Crystal & Space group & Case & Method & Ionization energy [eV] \\
\hline
ZrGe$_{2}$O$_{6}$(110) & #15 & terminated by O over O and Zr, from the bulk band edges & DFT-HSE06 & 8.4 \\